DFT results

DFT-PBEsol gives Fe2Pd3Pt2Ni in Pmm2 an energy of formation of -0.05 eV/atom.
DFT-HSE06 predicts that cubic Sc2GeS4 in Fd-3m has an energy of formation of -1.52 eV/atom.
DFT-HSE06 gives tetragonal Al4CuIr3La2 in P-4m2 an energy of formation of -0.83 eV/atom.
DFT-HSE06 predicts that trigonal Hg3STe2 in P3m1 has an energy of formation of -0.21 eV/atom.
DFT-PBEsol predicts that Sc4AsSb2Bi in P2/m has an energy of formation of -1.01 eV/atom.
DFT-PBEsol predicts that AgCu2SbSe4 in I-42m has an energy of formation of -0.12 eV/atom.
DFT-r2SCAN predicts that triclinic NaSbV4O12 in P-1 (remark: doubtful: it includes the strain energy of another functional's geometry) has an energy of formation of -2.36 eV/atom.
DFT-PBEsol gives rhombohedral CuGeF6 in R-3 an energy of formation of -2.06 eV/atom.
DFT-PBEsol gives hexagonal AlCu2Ta in P63/mmc an energy of formation of -0.05 eV/atom.
DFT-PBEsol gives trigonal RhBaPO6 in P-31c an energy of formation of -1.87 eV/atom.
PET-OMat-S (machine-learned potential) gives monoclinic ordered RuAl1.5Ga0.5 in C2 an energy of formation of -0.58 eV/atom.
DFT-HSE06 gives Li2SnF6 in P312 (remark: doubtful: it includes the strain energy of another functional's geometry) an energy of formation of -2.82 eV/atom.
vdW-DF-cx gives orthorhombic GaW2Ta in Ama2 (remark: doubtful: it includes the strain energy of another functional's geometry) an energy of formation of -0.02 eV/atom.
DFT-r2SCAN predicts that monoclinic La2NSF in C2/m has an energy of formation of -2.79 eV/atom.
SevenNet-l3i5 (machine-learned potential) predicts that NiV2Ge2 in C2/m has an energy of formation of -0.23 eV/atom.
DFT-PBEsol gives half-Heusler SnPtTi an energy of formation of -0.86 eV/atom.
LAK gives hexagonal Ga3PdCa3Ge2 in P-62m (remark: doubtful: it includes the strain energy of another functional's geometry) an energy of formation of -0.59 eV/atom.
RPA@r2SCAN predicts that InGaAs2 in P3m1 has an energy of formation of -0.33 eV/atom.
rev-vdW-DF2 predicts that monoclinic ordered SnS1.5Se0.5 in C2/m has an energy of formation of -0.46 eV/atom.
DFT-r2SCAN gives monoclinic ZnCdMg2Te4 in Pm an energy of formation of -0.80 eV/atom.
DFT-PBEsol gives orthorhombic Au2Ta in Immm an energy of formation of -0.11 eV/atom.
DFT-HSE06 predicts that Al2GeO in I-42d (remark: doubtful: it includes the strain energy of another functional's geometry) has an energy of formation of -0.97 eV/atom.
mBEEF predicts that trigonal V3TaTi2C4 in P-3m1 (remark: doubtful: it includes the strain energy of another functional's geometry) has an energy of formation of -0.51 eV/atom.
DFT (LDA) predicts that CSe2 in Pa-3 (remark: doubtful: it includes the strain energy of another functional's geometry) has an energy of formation of 0.89 eV/atom.
DFT-r2SCAN gives rhombohedral NiScO3 in R3c an energy of formation of -2.43 eV/atom.
SevenNet-0 (machine-learned potential) predicts that LuCuP2 in P4/nmm has an energy of formation of -0.85 eV/atom.
DFT-PBEsol gives trigonal BaSbAsO6 in P-31m an energy of formation of -1.83 eV/atom.
mBEEF gives tetragonal ordered Mg3Ga0.5Al0.5 in P4/mmm (remark: doubtful: it includes the strain energy of another functional's geometry) an energy of formation of -0.03 eV/atom.
DFT (LDA) predicts that tetragonal TiSnBa2O6 in P4/mmm (initialized in orthorhombic Pmm2) has an energy of formation of -3.11 eV/atom.
MACE-MPA-0 (machine-learned potential) predicts that In2TeSe in Fmmm has an energy of formation of -0.38 eV/atom.
vdW-DF2 predicts that tetragonal ZrMgO3 in P4mm has an energy of formation of -3.17 eV/atom.
DFT-PBEsol predicts that Sr3Ta2HfO9 in P-3m1 has an energy of formation of -3.09 eV/atom.